First-principles data

| crystal | space group | case | functional | remark | result | experiment |
|---|---|---|---|---|---|---|
| sodium uranium oxide (Na4UO5) | I4/m | - | PBEsol | - | lowest optical phonon at the zone centre (negative if imaginary) 107.5 cm⁻¹; mean electronic relative permittivity 3.524; long-wavelength refractive index (mean over directions) 1.877; birefringence (extraordinary less ordinary index) 0.107 | - |
| C14H14PtO16 | P-1 | - | r²SCAN+rVV10 | - | electron effective mass 1.80 m_e | - |
| AsO (arsenic monoxide) | C2/c | at 3 GPa | r²SCAN+D3(BJ) | - | hole mass (harmonic mean over directions) 0.695 m_e | - |
| PbCd3S3Se | R3m | - | N12 | - | calculated band gap 1.10 eV | - |
| barium titanium lead oxide (BaTiPb2O6) | P4mm | - | PBEsol | - | electron effective mass 0.25 m_e | - |
| CrB-type vanadium monoboride | Cmcm | -2.25% uniaxial strain along [100] | HSE06 | - | calculated band gap 0.00 eV | unstrained VB (Cmcm): band gap = 0 eV (metallic, no gap) |
| intermetallic MoCo | Pnma | - | HISS | - | volume 12.4 Å³/atom | - |
| intermetallic Nb2Ru3Mo4 | P-3m1 | - | HISS | - | volume 15.2 Å³/atom | - |
| chromium titanium niobium nitride (CrTiNbN3) | I4mm | - | SevenNet-0 (machine-learned potential) | not the ground state | bulk modulus 283 GPa | - |
| B6NP5 | Pmm2 | -1.5% biaxial strain in the (001) plane | PBEsol | - | hole mass (harmonic mean over directions) 0.350 m_e; median energy of the optical transitions 6.189 eV; energy relative to the unstrained cell 6.460 meV/atom; mean in-plane stress, positive in tension -6.546 GPa | - |
| intermetallic Ti3AuIn2 | P4/mmm | - | r2SCAN | - | density of states within about 0.2 eV of the Fermi level 0.880 states/eV per atom; shear modulus (Hill average) 59.21 GPa; Young's modulus (Hill average) 152.3 GPa; elastic constant C11 179.5 GPa; elastic constant C12 83.48 GPa; elastic constant C13 93.02 GPa | - |
| ordered CaHf0.25Zr0.75S3 | Pm | - | r2SCAN | - | hole mass (harmonic mean over directions) 0.744 m_e | - |
| intermetallic MgCoPb | P4/nmm | - | PBEsol | - | bulk modulus 71 GPa | - |
| intermetallic Au3Cu | Pm-3m | -1% biaxial strain in the (111) plane | r2SCAN | - | calculated band gap 0.00 eV | unstrained Au3Cu (ordered L1_2, Pm-3m): band gap = 0 eV (metallic, no gap) |
| intermetallic Co5Pd | P4/mmm | +1.5% biaxial strain in the (110) plane | PBEsol | - | volume 11.3 Å³/atom | - |
| tantalum molybdenum oxide (Ta2MoO8) | Cmm2 | +4.5% shear strain between [010] and [001] | HSE06@PBE | doubtful: the cells may differ in a second way, such as a distortion that only some of them made, so their differences needn't come from the stated change | calculated smallest direct gap 3.240 eV | - |
| Cs2GeCl5Br | I4mm | +3% uniaxial strain along [001], other dimensions held | HSE06 | doubtful | hole mass (harmonic mean over directions) 1.904 m_e | - |
| intermetallic Pd3CoPtNi7 | Pmm2 | on the lattice of Fe3CoPtNi7 | HSE06 | - | calculated band gap 0.00 eV | - |
| intermetallic Ca5PdCd4 | P4/mmm | - | PET-OMAD-S (machine-learned potential) | without LO-TO splitting | highest zone-center phonon 214 cm-1 | - |
| In3GaAs3Bi | Cm | - | r²SCAN+D3(BJ) | - | volume 28.8 Å³/atom | - |
| chromium gallium fluoride (CrGaF6) | R-3 | on the lattice of CrAlF6 | PBEsol+DMFT | - | largest lasting moment of a d shell in the paramagnet 2.940 μB; largest instantaneous moment of a d shell 3.022 μB | - |
| ReCl6 (rhenium hexachloride) | P-31m | -1% biaxial strain in the (0001) plane | TASK | - | magnetic moment 0.14 μB/atom | - |
| niobium cobalt nickel silicide (Nb2CoNiSi2) | R-3m | - | PBEsol | - | lowest optical phonon at the zone centre (negative if imaginary) 100.2 cm⁻¹ | - |
| Sr2Mn4Si3Ge | Amm2 | at 8 GPa | PBEsol | - | magnetic moment 0.72 μB/atom | - |